ordered K₀.₅Li₀.₅NbO₃ [C2, #5] by DFT-r2SCAN (remark: doubtful) -> CBM effective mass 2.87 m₀
ZnZrBr₆ [R3̄, #148] by DFT-PBE -> CBM effective mass 0.91 m₀
ordered GaSe₀.₅S₀.₅ [P6̄m2, #187], uniaxial ε_[11̄00] = +2%, ε_⊥ = 0 by GLLB-SC -> CBM effective mass 0.19 m₀
ordered Na₀.₅Li₀.₅NbO₃ [R3, #146], uniaxial ε_[0001] = +3%, ε_⊥ = 0 by DFT (LDA) (remark: doubtful: the result may have an error that comes from the set-up or the analysis) -> CBM effective mass 1.48 m₀